Compound & Symmetry & Case & Theory & Remark & Maximum local spin moment [Bohr magnetons] \\
\hline
CaNiZnF6 & P-31c & - & PBE+U & - & 1.840 \\
CoCuAl$_{2}$ & P4/mmm & at 6 GPa & GGA-PBEsol & doubtful & 0.237 \\
NaCuVO$_{4}$ & Cmcm & - & LAK & - & 0.727 \\
CsNaNiF$_{4}$ & I4mm & - & vdW-DF-cx & - & 1.681 \\
MnHgSSe & P3m1 & at 0.5 GPa & GGA-PBEsol & - & 4.243 \\
RbZnCrF$_{6}$ & Imma & - & r²SCAN & - & 2.870 \\
GdLaO$_{3}$ & P3m1 & - & HSE & - & 6.845 \\
WTi2ReS8 & P3m1 & - & rev-vdW-DF2 & - & 0.454 \\